Simulation summary

We ran DFT (r2SCAN) on 1:2 ordered perovskite barium magnesium tantalate and found that its ρ_calc is 7.62 g/cm^3, its ΔE vs. competing phases is -69 meV per atom and its cohesive energy Ec is 6.58 eV/atom. As measured, it has a density of 7.637 g/cm³ (perovskite, theoretical density from lattice constants).
We ran DFT (r2SCAN) on Os13Mn3 [Amm2, No. 38] and found that its ρ_calc is 19.72 g/cm^3, its ΔE vs. competing phases is 135 meV per atom, its cohesive energy Ec is 7.11 eV/atom and its D(EF) is 0.67 per eV per atom.
When La3As2Te [P-3m1, No. 164] is calculated with DFT (r2SCAN), the ρ_calc is 6.15 g/cm^3, the ΔE vs. competing phases is -7 meV per atom, the cohesive energy Ec is 5.20 eV/atom and the D(EF) is 0.28 per eV per atom.
When Sc3GeS2 [Immm, No. 71] is calculated with r2SCAN+rVV10, the ρ_calc is 4.03 g/cm^3, the ΔE vs. competing phases is -9 meV per atom, the cohesive energy Ec is 5.60 eV/atom and the D(EF) is 0.29 per eV per atom.
When delafossite copper indium oxide [R-3m, No. 166] is calculated with r2SCAN+U, the ρ_calc is 6.37 g/cm^3 and the ΔE vs. competing phases is 10 meV per atom.
When Th3La5Sb8 [R-3m, No. 166] is calculated with r2SCAN+rVV10, the ρ_calc is 7.29 g/cm^3, the ΔE vs. competing phases is 0 meV per atom, the cohesive energy Ec is 5.26 eV/atom and the D(EF) is 0.42 per eV per atom.
When TcMg [Pm-3m, No. 221] is calculated with r2SCAN+rVV10, the ρ_calc is 6.20 g/cm^3, the ΔE vs. competing phases is 530 meV per atom, the cohesive energy Ec is 3.71 eV/atom and the D(EF) is 0.65 per eV per atom.
When WSrN3 [P1, No. 1] is calculated with r2SCAN+rVV10, the ρ_calc is 7.35 g/cm^3, the ΔE vs. competing phases is 56 meV per atom and the cohesive energy Ec is 5.82 eV/atom.
When Ta8Ir [I4/mmm] is calculated with r2SCAN+rVV10, the ρ_calc is 17.48 g/cm^3, the ΔE vs. competing phases is 27 meV per atom, the cohesive energy Ec is 8.47 eV/atom and the D(EF) is 0.84 per eV per atom.
We ran DFT (r2SCAN) on ZnAgMg4 [I422, No. 97] and found that its ρ_calc is 3.76 g/cm^3, its ΔE vs. competing phases is 22 meV per atom, its cohesive energy Ec is 1.97 eV/atom and its D(EF) is 0.31 per eV per atom.
When barium antimonate (BaSb2O6) [P-31m, No. 162] is calculated with r2SCAN+rVV10, the ρ_calc is 5.63 g/cm^3, the ΔE vs. competing phases is -132 meV per atom and the cohesive energy Ec is 4.90 eV/atom.
When Al2Nd4O9 [P21/c, No. 14] is calculated with DFT (r2SCAN), the ρ_calc is 5.68 g/cm^3 and the ΔE vs. competing phases is 23 meV per atom.